| formula | symmetry | case | theory | remark | result |
|---|---|---|---|---|---|
| reaction H2O2* → 2 OH* on Rh(111) precovered with 1.3 hfac per nm² | - | 1.57 nm² cell, hfac: hexafluoroacetylacetonate | RPBE//rev-vdW-DF2 | not checked against measurements; an adsorbed state may be short-lived | ΔEr (each adsorbed species calculated separately) -2.33 eV |
| rutile GeO2 | - | N-N pair (N_{O}–N_{O}), charge -1, spin 1/2, about C1 symmetry, nucleus: Ge with 5 O at 1.87 to 1.93 Å and 1 N at 1.90 Å, 1.9 Å from the atom with the most spin | hybrid DFT (HSE06) | - | nuclear quadrupole coupling constant CQ of ⁷³Ge 33.4 MHz; nuclear quadrupole coupling asymmetry η 0.57; spin density integrated over the atom's Voronoi cell -0.005 electrons; s-orbital spin population in the atom's PAW sphere -0.006 electrons; PAW-sphere p spin population of the atom -0.009 electrons; d-projected spin magnetization within the atom's PAW sphere 0.002 electrons |
| tetragonal NbP | I4_1md | free-standing 1.75 nm thick (112) film, 16 atomic layers, unlike faces with the top one Nb-terminated, 300 K, current along [1-10], by projection on atomic spheres | DFT (r2SCAN) | magnetic here, unlike the bulk, perhaps spuriously; functionals differ widely on its moments | layer-resolved ballistic conductance fraction (layer 1 from the top, Nb plane) 25.3 %; layer-resolved ballistic conductance fraction (layer 2 from the top, P plane) 1.5 %; layer-resolved ballistic conductance fraction (layer 3 from the top, Nb plane) 11.2 %; layer-resolved ballistic conductance fraction (layer 4 from the top, P plane) 0.5 %; layer-resolved ballistic conductance fraction (layer 5 from the top, Nb plane) 7.7 %; layer-resolved ballistic conductance fraction (layer 6 from the top, P plane) 0.4 % |
| gaseous Ru(CO)4(NCMe) | - | name: (acetonitrile)tetracarbonylruthenium | G0W0@ωB97X-D3(BJ)//ωB97X-D3(BJ) | not checked against measurements | binding energy of occupied level 7 counted down from the HOMO, degenerate levels counted once 16.6 eV; binding energy of occupied level 8 counted down from the HOMO, degenerate levels counted once 17.0 eV; binding energy of occupied level 9 counted down from the HOMO, degenerate levels counted once 18.2 eV; binding energy of occupied level 10 counted down from the HOMO, degenerate levels counted once 18.4 eV; binding energy of occupied level 11 counted down from the HOMO, degenerate levels counted once 18.7 eV; binding energy of occupied level 12 counted down from the HOMO, degenerate levels counted once 25.9 eV |
| cubic NbC | Fm-3m | Au_{i} diffusion | DFT (r2SCAN) | - | gold Bader net charge in the minimum-energy state -0.88 e; local magnetic moment on Au in the most stable configuration 0 Bohr magnetons; defect relaxation volume in the ground state 23.3 Å^3; d_min(Au-C) in the lowest-energy configuration 2.20 angstrom; d_min(Au-Nb) in the lowest-energy configuration 2.50 angstrom |
| bare (001) surface of monoclinic ZrO2 | - | etch step *ZrF2 + *O + HF(g) → *ZrF2-F + *O-H (HF splitting its H-F bond; once the site has reacted with 2 HF), 1.07 nm² cell | RPBE//r²SCAN+rVV10 | not checked against measurements; other bonds change too; the surface is metastable, as it has a lower form | product energy relative to the separated reactants at the best site found -0.80 eV |
| orthorhombic (Pca2_1) Hf0.5Zr0.5O2(001) ferroelectric capacitor with Ti-terminated TiN(111) electrodes at zero bias | - | 8 cation planes thick, ordered alloy, rock-salt TiN strained to fit the film, abrupt single-domain model, polarization counted from cubic fluorite, with Y in place of all the outermost cations and 1/2 O removed for each outermost cation at its top interface, polarized away from the top interface, planes counted from the interface that the polarization points away from | r²SCAN+rVV10 | not checked against measurements; the film became distorted at an interface | Fermi-level density of states of cation layer 1 0.070 per eV per cation; Fermi-level density of states of cation layer 2 0.0026 per eV per cation; Fermi-level density of states of cation layer 3 0.00025 per eV per cation; Fermi-level density of states of cation layer 4 5.1e-05 per eV per cation; Fermi-level density of states of cation layer 5 0.00042 per eV per cation; Fermi-level density of states of cation layer 6 0.0071 per eV per cation |
| AlN | - | O-H pair (O_{N}–H_{i}), net spin 1 μB at charge +1 and 0 μB at charge 0 | HISS | one charge is never the lowest (negative U); such values missed their lab check | vertical emission energy for radiative electron capture at charge state +1 2.98 eV; vertical absorption energy for exciting an electron from the defect at charge 0 to the conduction band 6.17 eV; Eem^vert (h⁺ capture, initial q = 0) 0.45 eV; vertical excitation energy from the VBM to the defect level, initial charge state +1 3.63 eV |
| clean Si(001)-2×1 whose outermost atomic layer is Sb | - | neutral Pb atom on Si's site, 2.36 nm² cell | r²SCAN+rVV10 | includes a rearrangement of the surface | mean Pb–host bond distance at a third-layer site beneath a dimer row 2.57 angstrom |
| amorphous In-Ga-Zn oxide (In:Ga:Zn = 2:1:2) | - | Zn atom (bonded to 4 O at 1.89 to 2.11 Å), defect-free, quenched sample 5 | LAK on r²SCAN geometries | such values missed their lab check; a learned potential made the glass | ⁶⁷Zn C_Q 25.3 MHz |
| pristine (110) facet of Ta | - | ordered monolayer of the thiol C7H8S (R-SH → RS* + ½ H2, R = benzyl), 4.35 molecules per nm², 2 per cell | rev-vdW-DF2 | this kind of calculation missed its lab check; such tilts were far too large; a packing with broken molecules is lower, so the layer may not last | mean tilt angle θ of the tails relative to the surface normal 45.5 deg |
| SiH3Cl* → SiH3* + Cl* on Co/Si-terminated CoSi(100) with 8.5 Cl/nm² preadsorbed | - | 1.17 nm² cell | rev-vdW-DF2 | this method missed its lab check on clean surfaces' barriers; the surface itself rearranges; an adsorbed state may be short-lived; the saddle has no imaginary mode on a rigid slab; the layer rearranges into a higher form than its reference, and a lower one may exist | activation energy from the adsorbed reactant 3.25 eV |